{"formula": "pristine monoclinic HfO2(001)", "case": "surface Hf atom (bonded to 4 O, and to S of the adsorbate; 0.8 Å below the adsorbate-free surface's top heavy atom) beside reacted H2S (split into SH (on Hf) and H (on O)), θ = 0.95 nm⁻²", "xc": "r2SCAN ΔSCF on r2SCAN+rVV10 geometries", "remark": "its lab check passed, but had no case like this; the surface is metastable, as it has a lower form; other products may be lower; less sure for a transition metal in a compound", "core-level Hf 4f7/2 binding-energy shift (relative to the substrate's own line) [eV]": -0.22, "initial-state part of the Hf 4f7/2 shift (relative to the substrate's own line) [eV]": -0.37, "final-state (screening) part of the Hf 4f7/2 shift (relative to the substrate's own line) [eV]": 0.15}